Calculated properties

At the DFT (r2SCAN) level, the (010) surface of YZrPt2 [Amm2] shows a work function Φ of 3.57 eV.
According to DFT (r2SCAN), the (100) surface of tantalum nickel silicide (Ta3Ni2Si) [Fd-3m] (no spin) has a work function Φ of 4.80 eV.